First-principles data

formula & case & theory & remark & transition level below conduction band (+1/-1) [eV] \\
\hline
chlorine incorporated in place of oxygen in the amorphous InGaZnO$_{4}$ network & original O-site coordination: 1 Ga + 3 Zn at 1.92, 1.94, 1.99 and 2.06 Å, respectively & HSE & a learned potential made the glass; not checked against measurements; one site in one model & -1.18 \\